Formula, Symmetry, Case, Method, Remark, Result
rhombohedral CaPd4In2Sn, "R-3m, No. 166", -, HSE06, -, mean density of states in a window of roughly ±0.2 eV centred on EF 0.270 states/eV per atom
trigonal LaScCu2O4, "P-3m1, No. 164", -, SCAN, -, ΔEf -2.48 eV atom⁻¹
cubic AuRh7, "Fm-3m, No. 225", -, HSE06, -, mean density of states in a window of roughly ±0.2 eV centred on EF 1.077 states/eV per atom
tetragonal MgCdPd4Ga2, "P4/mmm, No. 123", -, LDA, doubtful: it includes the strain energy of another functional's geometry, ΔEf -0.60 eV atom⁻¹
monoclinic Na2Li2RhO4, "C2/m, No. 12", -, r2SCAN, -, ΔEf -1.57 eV atom⁻¹
LaScAl2O6, Imm2, +0.8% biaxial strain in the (001) plane, r2SCAN, -, electron effective mass m* 1.62 m₀
monoclinic Ba2InSnAs, "P21/m, No. 11", -, r2SCAN, doubtful: a label or description may not fit the structure that was computed, unit-cell edge length a 8.306 Å; lattice parameter c 8.659 Å
tetragonal RuRhNi2Cu8, "I4/mmm, No. 139", -, r2SCAN, -, bulk elastic modulus 185 GPa
monoclinic Ni2Cu4In7Sn, "Pm, No. 6", -, r2SCAN, -, mean density of states in a window of roughly ±0.4 eV centred on EF 0.414 states/eV per atom
trigonal CaLaAu2Pb2, "P-3m1, No. 164", -, PBEsol, -, average volume per atom 25.2 Å³/atom
tetragonal TiMo2SiN2, "P4mm, No. 99", -, vdW-DF-cx, -, mean density of states in a window of roughly ±0.2 eV centred on EF 0.891 states/eV per atom
tetragonal BaCaTe2, "P4/mmm, No. 123", -, LDA, -, G_VRH 21.64 GPa; Hill Young's modulus EH 54.70 GPa; elastic tensor component C11 66.07 GPa; elastic tensor component C12 39.04 GPa; elastic tensor component C13 10.61 GPa
trigonal TiMo2Si3C6, "P3m1, No. 156", -, r2SCAN, -, ΔEf -0.05 eV atom⁻¹
orthorhombic V4CdO10, "Amm2, No. 38", "+1.5% [001] uniaxial strain, lateral dimensions fixed", r2SCAN, -, mean density of states in a window of roughly ±0.4 eV centred on EF 0.208 states/eV per atom; spin polarization near EF 87.98 %; largest atomic spin magnetic moment 0.700 μ_B; strain energy 0.609 meV/atom; axial stress under uniaxial loading (tensile positive) 0.927 GPa
monoclinic Na2LaSbTe3S, "Pm, No. 6", -, r²SCAN+D3(BJ)+SOC, -, average volume per atom 30.6 Å³/atom
CsKIn2F6, R3, +1.6% biaxial strain in the (10-10) plane, r2SCAN, -, calculated VBM–CBM gap 3.42 eV